First-principles data

With PBEsol, we obtain for B on the Si site at the (103)[010] symmetric tilt grain boundary in C11b MoSi2 (1 solute atom per 0.99 nm²) (remark: not checked against measurements) a min E_seg vs. substitutional solute in bulk MoSi2 (E_seg < 0: segregation favored) of -0.38 eV.